Simulation summary

Formula  Space group  Case  Functional  Remark  Result
rhombohedral Lu6MoO12  -  -  LDA  doubtful  hole mass (harmonic mean over directions) 2.006 m_e
GaLaRu2  Cmcm  constrained to the LaRu2Si lattice  r²SCAN  -  density of states within about 0.2 eV of the Fermi level 0.699 states/eV per atom
RhPt6Ag3  P3m1  -  MACE-MPA-0 (machine-learned potential)  -  lowest optical phonon at the zone centre (negative if imaginary) 14.69 cm⁻¹
ZrNi2Zn3  P6/mmm  -  PBEsol+DMFT  -  computed band gap 0.00 eV
Al5Co4Ir  P4/mmm  -  LDA  -  energy of formation -0.74 eV/atom
AuTi4Zn3  P4/mmm  -  SCAN+rVV10  -  computed band gap 0.00 eV
NaIn2Br3  Immm  -  LDA  -  volume 30.2 Å³/atom
LaPS  Pnma  ε = +3% along [100], all other strain components zero  PET-MAD-S 1.6 (machine-learned potential)  -  energy relative to the unstrained cell 7.493 meV/atom; uniaxial stress, positive in tension 3.243 GPa